First-principles data

The (11-20) surface of SnGe3 in R3m (8.3 Å film, hydrogen-capped) was studied in LDA, where its valence band maximum below the vacuum level equals 4.50 eV.